DFT results

Crystal, Space group, Method, Average volume per atom [A^3/atom]
Hf4RhCu, P4/mmm, LDA, 17.6